Simulation summary

gas-phase oxidative addition of GeH₄ to PtCl₂(CO) to form PtH(GeH₃)Cl₂(CO) by ωB97X-D3(BJ) (remark: a species has a lower, rearranged form; the bond is only partly broken in the product) -> Hirshfeld atomic charge q(Pt) in the product 0.33 e